When MgPd$_{3}$Sr$_{3}$ in Cmcm is calculated with PBEsol, the energy of formation is -0.6 eV/atom.